CaCu2O4 [Fmmm] by DFT-r2SCAN => bulk modulus B 89 GPa